| Crystal | Space group | Case | Method | Remark | Result |
|---|---|---|---|---|---|
| Ni₂HfTe₃ | P2₁/m | - | r2SCAN+rVV10 | - | exfoliation energy 22.0 meV/Å^2; per-atom exfoliation energy 77 meV/atom; monolayer density of states at the Fermi level 0.44 per eV per atom; monolayer work function 4.87 eV; net magnetisation M of the isolated layer 1.12 μB per formula unit |
| beta-gallium sesquioxide | C2/m | complex formed by a Ti atom occupying a Ga lattice site and a Sn atom occupying a Ga lattice site (TiGa–SnGa) | HSE06 | - | binding energy (energy released on pairing) for (Sn_Ga–Ti_Ga) (q = +2) formed from Sn_Ga (q = +1) + Ti_Ga (q = +1) -0.38 eV; binding energy (energy released on pairing) for (Sn_Ga–Ti_Ga) (q = +1) formed from Sn_Ga (q = +1) + Ti_Ga (q = 0) 0.01 eV |
| pyrochlore yttrium digermanate | - | O vacancy defect (VO), crystallographic site 48f, atomic coordinates (0.42, 0.12, 0.12) | r2SCAN with HSE06 band edges | further charges may be stable | unpaired electron number in the q = +2 state 0.00; unpaired electron number in the q = 0 state 0.00; unpaired electron number in the q = -1 state 1; unpaired electron number in the q = -2 state 0.00 |
| Sn₃IrS₈ | C2/m | - | r2SCAN+rVV10 | - | monolayer work function 6.73 eV; net magnetisation M of the isolated layer 1 μB per formula unit; overall nucleus-to-nucleus thickness of the 2D sheet 3.01 Å; basal spacing of the crystal 5.43 Å; minimum interatomic separation between neighbouring layers 3.21 Å |
| Sr₂HfO₄ | I4₁/acd | - | r2SCAN | - | energy above the convex hull 18 meV/atom; atomisation energy per atom 6.49 eV per atom; mass density 6.54 g/cc; SOC-corrected formation energy -3.440 eV per atom |
| Ba₂Sn₀.₃₈₉Zr₀.₆₁₁O₄ | I4/mmm | substitutionally disordered alloy | r2SCAN | - | ΔEf -3.08 eV per atom |
| filled skutterudite TbFe₄P₁₂ | - | (2 1 1) facet, outermost layer P, subsurface P and P | r2SCAN | - | vacuum work function 5.13 eV |
| gallium monoarsenide (GaAs) | - | complex formed by an O atom occupying an As lattice site and an O atom occupying an As lattice site (OAs–OAs) | HSE06 | the host may rearrange around O_As–O_As(0); the host may rearrange around O_As(-1) | binding energy (energy released on pairing) for (O_As–O_As) (q = 0) formed from O_As (q = -1) + O_As (q = +1) 1.49 eV |
| Hf₄CuSi₄ | C2/m | (0 1 0) facet, outermost layer Hf₄CuSi₄, subsurface Hf₄CuSi₄ | r2SCAN | - | E_surf 2.52 J/m² |
| LaHIBr | R3m | - | r2SCAN+rVV10 | - | ΔEf -1.67 eV per atom |
| MgGa4O7 | C2/c | Mg vacancy | r2SCAN with HSE06 band edges | further charges may be stable | (2+/+) CTL above the VBM 1.28 eV; (2+/+) CTL below the CBM 3.22 eV; (+/0) CTL above the VBM 1.31 eV; donor ionization energy (+/0) 3.20 eV; acceptor ionization energy (0/-) 1.45 eV; (0/-) CTL below the CBM 3.05 eV |
| anatase titanium(IV) oxide | - | complex formed by a H interstitial defect and a N atom occupying an O lattice site (Hᵢ–N_O) | r2SCAN | the host may rearrange around N_O–H_i(+8); N_O–H_i(+8) may not be converged | metastable (8+/7+) CTL above the VBM 1.01 eV |
| KCu4AsS4 | P21 | interstitial S, in the growth that favours it most | r2SCAN with HSE06 band edges | further charges may be stable | E_form (EF at midgap) 1.42 eV |
| 4H-carborundum | - | complex formed by a N interstitial defect and C on the Si site (Nᵢ–C_Si) | HSE06 | C_Si–N_i(+2) can rearrange into a lower defect; the host may rearrange around C_Si–N_i(+2); C_Si–N_i can rearrange into a lower defect | spin magnetic moment in the +2 charge state 1 μB |
| AgVTeO₅ | P2₁/c | (0 0 1) facet, outermost layer 2 O, subsurface V | r2SCAN | - | E_surf 0.58 J/m² |
| barium fluorogermanate (BaGeF₆) | R3̄ | (145̄0) facet, outermost layer F (out of BaGeF₂), subsurface half a layer of F, half a layer of F, BaGeF (out of BaGeF₂) and 2 F | r2SCAN | - | E_surf 0.36 J/m² |
| bixbyite diindium trioxide | - | C atom occupying an O lattice site (CO) | HSE06 | - | metastable (3+/2+) CTL above the VBM 1.51 eV; metastable (3+/2+) CTL below the CBM 1.10 eV |
| Si2(CN2)N2 | Aea2 | interstitial W | DD-RSH-CAM | - | (4+/3+) CTL above the VBM 0.52 eV; (4+/3+) CTL below the CBM 6.94 eV; (3+/2+) CTL above the VBM 1.48 eV; (3+/2+) CTL below the CBM 5.98 eV; (2+/+) CTL above the VBM 2.15 eV; (2+/+) CTL below the CBM 5.31 eV |
| NiIr₂ | Immm | (0 1 1) facet, outermost layer half a layer of Ni, subsurface Ir | r2SCAN | - | outward shift δz of outer Ni atoms with respect to mid-slab -0.19 Å |
| BeCN2 | I-42d | N vacancy | r2SCAN with HSE06 band edges | further charges may be stable | unpaired electron number in the q = +1 state 0.00; unpaired electron number in the q = 0 state 1 |
| Sr₄IrO₆ | R3̄c | (011̄2) facet, outermost layer half a layer of Sr, subsurface O | r2SCAN | The ionisation energy lies outside the usual range, so it may be wrong | E_surf 1.27 J/m² |
| InGaZnO4 | P2/m | Sn on Ga's site next to a vacancy of Ga, an ordered alloy | r2SCAN | v_Ga can rearrange into a lower defect | binding energy (energy released on pairing) for (Sn_Ga–Vac_Ga) (q = -2) formed from Sn_Ga (q = +1) + Vac_Ga (q = -3) 1.42 eV |
| Cu2HgIn2S5 | Cm | S vacancy, site 2a at 0.5 0 0.79, in the growth that favours it most | r2SCAN with HSE06 band edges | - | formation energy (charge +2, Fermi level at VBM) 1.34 eV; formation energy (charge 0, Fermi level at VBM) 1.13 eV; formation energy (charge -1, Fermi level at VBM) 2.24 eV |
| gallium monophosphide (GaP) | - | complex formed by a H interstitial defect and a Cd atom occupying a Ga lattice site (Hᵢ–Cd_Ga) | HSE06 | - | binding energy (energy released on pairing) for (Cd_Ga–Hᵢ) (q = 0) formed from Cd_Ga (q = -1) + Hᵢ (q = +1) 0.88 eV; binding energy (energy released on pairing) for (Cd_Ga–Hᵢ) (q = -2) formed from Cd_Ga (q = -1) + Hᵢ (q = -1) -0.43 eV |
| TaMnGe | P6̄2m | neutral Ta vacancy defect (VTa), Ta-rich regime | r2SCAN | - | ΔEf 2.05 eV |
| gallium mononitride (GaN) | - | complex formed by a Ga vacancy defect and a Fe atom occupying a Ga lattice site (VGa–FeGa) | HSE06 | - | binding energy (energy released on pairing) for p-type limit, EF = Ev 0.22 eV; binding energy (energy released on pairing) for EF = Ev + Eg/2 0.21 eV; binding energy (energy released on pairing) for n-type limit, EF = Ec -0.21 eV; binding energy (energy released on pairing) for neutral pair from neutral constituents 0.22 eV |
| garnet Y₃Al₅O₁₂ | Ia3̄d | interstitial Si (Siᵢ) diffusion, doubly positive | r2SCAN | 1 of the search's elastic bands or relaxations gave no result, which could hide a lower path; In r2SCAN a form with the displaced host atom further from the guest, or the host further rearranged, lies up to 0.4 eV below the lowest compact form | barrier to long-range migration in three dimensions 1.29 eV |
| red copper oxide (Cu₂O) | Pn3̄m | complex formed by a Mg atom occupying a Cu lattice site and a Mg atom occupying a Cu lattice site (MgCu–MgCu) | r2SCAN | - | binding energy (energy released on pairing) for (Mg_Cu–Mg_Cu) (q = +2) formed from Mg_Cu (q = +1) + Mg_Cu (q = +1) 0.03 eV |
| polar orthorhombic zirconium(IV) oxide | - | Mo atom occupying a Zr lattice site (MoZr), Δμ at the growth limit of lowest defect ΔHf | r2SCAN with HSE06 band edges | - | E_form (EF at midgap) 0.89 eV |
| HfGe2O6 | C2/c | O vacancy, site 8f at 0.13 0.49 0.95 | DD-RSH-CAM | - | (2+/0) CTL above the VBM 4.58 eV; (2+/0) CTL below the CBM 3.55 eV; acceptor ionization energy (0/-) 6.78 eV; (0/-) CTL below the CBM 1.36 eV; (-/2-) CTL above the VBM 6.90 eV; (-/2-) CTL below the CBM 1.24 eV |
| Ba5Re3O15Cl | P63cm | K on Ba's site, site 6c at 0.26 0 0.24 | HSE06 | - | acceptor ionization energy (0/-) 1.07 eV; (0/-) CTL below the CBM 3.03 eV |
| GaAl₂P₃ | Cc | native P interstitial (Pᵢ), Δμ at the growth limit of lowest defect ΔHf | r2SCAN with HSE06 band edges | - | E_form (EF at midgap) 3.60 eV |